DFT-r2SCAN predicts that orthorhombic Sc2ZrP (Cmcm) has an ωp of 1.79 eV, a root-mean-square Fermi velocity of 2.12 ×10⁵ m/s, a λ × ρ0 of 36.0 ×10⁻¹⁶ Ω m², a smallest intraband plasma frequency of 0.96 eV, a maximum plasma energy ħω_p of 2.62 eV and a resistivity scaling figure of merit ρλ for the best axis of 17.7 ×10⁻¹⁶ Ω m².

DFT-r2SCAN gives tetragonal CaPt2Al2 (I4/mmm) an ωp of 5.97 eV, a root-mean-square Fermi velocity of 8.05 ×10⁵ m/s, a λ × ρ0 of 11.5 ×10⁻¹⁶ Ω m², a smallest intraband plasma frequency of 4.66 eV, a maximum plasma energy ħω_p of 6.53 eV and a resistivity scaling figure of merit ρλ for the best axis of 9.39 ×10⁻¹⁶ Ω m².

DFT-HSE06 gives cubic MoSCl (F-43m) a theoretical direct band gap of 1.83 eV and a theoretical E_gap with SO coupling of 1.78 eV.

DFT-r2SCAN predicts that orthorhombic PbC4N6 (Pnma) has an average volume of lead atoms by Bader partitioning of 21.3 Å^3, an average volume of carbon atoms by Bader partitioning of 7.6 Å^3 and an average volume of nitrogen atoms by Bader partitioning of 18.5 Å^3.

DFT-r2SCAN gives tetragonal Cs4HfTe4 (I-42m) a non-SOC r2SCAN band gap of 2.65 eV.

r²SCAN shifted to the HSE06 gap gives CuTiF6 (C2/c) a direct absorption onset at α = 1 μm⁻¹ of 4.69 eV, a theoretical excess of the optical onset over the energy gap of 0.09 eV, a direct absorption onset at α = 10 μm⁻¹ of 4.70 eV, a direct optical absorption coefficient α at λ = 589 nm of 0.00 per μm and a limiting efficiency of a 0.5-micrometre-thick solar cell based on the direct absorption spectrum of 0.0 %.

DFT-r2SCAN gives hexagonal VMoGaC (P6_3mc) a 4p orbital population per Ga atom (occupied states) of 2.2, an occupied Ga 4p band centre relative to EF of -3.65 eV, a 2p orbital population per C atom (occupied states) of 3.2 and an occupied C 2p band centre relative to EF of -5.27 eV.

r²SCAN+rVV10 predicts that monoclinic Pb3S2Cl2 (C2/m) has a mean atoms-in-molecules (AIM) charge on Pb of 1.14 e, a mean atoms-in-molecules (AIM) charge on S of -1.00 e and a mean atoms-in-molecules (AIM) charge on Cl of -0.71 e.

DFT-r2SCAN predicts that Pt3AlB (R-3c) has a mean atoms-in-molecules (AIM) charge on Pt of -0.82 e, a mean atoms-in-molecules (AIM) charge on Al of 2.17 e and a mean atoms-in-molecules (AIM) charge on B of 0.29 e.

r²SCAN+rVV10 gives monoclinic KBrCl (C2/m) a conduction-band density-of-states effective mass of 3.7 m₀, a conduction-band effective DOS at 300 K of 1.8e+20 cm⁻³, a ΔE to next CB of 2.65 eV, a hole eff. mass of 3.4 m₀, a hole density-of-states effective mass of 8.1 m₀ and an effective valence band density of states (300 K) of 5.8e+20 cm⁻³.

DFT-r2SCAN gives monoclinic Fe2Ni2Pd3 (C2/m) an elastic stiffness C46 of 2.3 GPa.

DFT-r2SCAN predicts that cubic perovskite SrTaO3 (Pm-3m) has an unscreened Drude plasma energy of 5.01 eV, an energy of the lowest-lying plasmon of 2.63 eV, a transparency window width above the plasmon energy of 1.83 eV, a localized surface plasmon resonance quality factor −ε1/ε2 at 633 nm of 3.4, a solar absorptivity of the opaque material of 35 % and a visible light transmittance of a 10 nm film of 85 %.

r²SCAN+rVV10 predicts that rhombohedral La8NSe4S3 (R-3m) has a mean atoms-in-molecules (AIM) charge on La of 1.55 e, a mean atoms-in-molecules (AIM) charge on N of -1.92 e, a mean atoms-in-molecules (AIM) charge on Se of -1.44 e and a mean atoms-in-molecules (AIM) charge on S of -1.58 e.

r²SCAN+rVV10 predicts that rhombohedral CaSn2As2 (R-3m) has a calcium 3d density of states at the Fermi energy per eV per calcium atom of 0.023, a tin 5s density of states at the Fermi energy per eV per tin atom of 0.024, a tin 5p density of states at the Fermi energy per eV per tin atom of 0.043, an arsenic 4s density of states at the Fermi energy per eV per arsenic atom of 0.011 and an arsenic 4p density of states at the Fermi energy per eV per arsenic atom of 0.038.

r²SCAN+U+rVV10 gives monoclinic Tl2MnBr4 (P2_1/m) an electric field gradient Vzz at Mn of 1.15 ×10²¹ V/m², an EFG asymmetry parameter η at the Mn site of 0.43, a magnitude of CQ(Mn) of 9.17 MHz and a max. NQR freq. (Mn) of 2.66 MHz.

DFT-r2SCAN gives CoRuIr2 (P4/mmm) an electronic density of states N(EF) with SO coupling of 0.91 per eV per atom and a cohesive energy with SOC of 5.87 eV/atom.

DFT-r2SCAN predicts that rhombohedral LaCuF6 (R-3m) has a 5d orbital population per La atom (occupied states) of 0.8, a La 5d-band center vs. VBM (occupied states) of -2.76 eV, a 4f orbital population per La atom (occupied states) of 0.2, a La 4f-band center vs. VBM (occupied states) of -2.05 eV, a 3d orbital population per Cu atom (occupied states) of 8.7 and a Cu 3d-band center vs. VBM (occupied states) of -3.14 eV.

DFT-r2SCAN gives tetragonal BaRhPF (P4/nmm) a μ_0M_s of 0.056 T and a P(EF) of 25 %.

DFT-r2SCAN predicts that tetragonal PdIn4 (I4/mmm) has an ωp of 7.16 eV, a root-mean-square Fermi velocity of 10.5 ×10⁵ m/s, a λ × ρ0 of 10.5 ×10⁻¹⁶ Ω m², a smallest intraband plasma frequency of 7.09 eV, a maximum plasma energy ħω_p of 7.20 eV and a resistivity scaling figure of merit ρλ for the best axis of 10.5 ×10⁻¹⁶ Ω m².

r²SCAN+rVV10 gives monoclinic TlIn2PaBr8 (P2/m) a 6d orbital population per Pa atom (occupied states) of 2.6, a 5f orbital population per Pa atom (occupied states) of 1.6, a Pa 5f-band center vs. VBM (occupied states) of -2.60 eV, a 4p orbital population per Br atom (occupied states) of 5.2 and a Br 4p-band center vs. VBM (occupied states) of -2.91 eV.

DFT-r2SCAN gives Ca3AgSi3 (C2/m) an enthalpy of formation of -0.5 eV/atom.

r²SCAN+rVV10 predicts that KTlWSe4 (P21/m) has a theoretical direct band gap of 1.69 eV and a theoretical E_gap with SO coupling of 1.50 eV.

DFT-r2SCAN gives orthorhombic MgTa2O6 (Pbcn) a magnitude of CQ(Ta) of 1193 MHz and a max. NQR freq. (Ta) of 249 MHz.

DFT-r2SCAN predicts that tetragonal LiPaIr (P4/nmm) has an ωp of 4.01 eV, a root-mean-square Fermi velocity of 5.01 ×10⁵ m/s, a λ × ρ0 of 15.8 ×10⁻¹⁶ Ω m², a smallest intraband plasma frequency of 1.08 eV, a maximum plasma energy ħω_p of 4.85 eV and a resistivity scaling figure of merit ρλ for the best axis of 10.8 ×10⁻¹⁶ Ω m².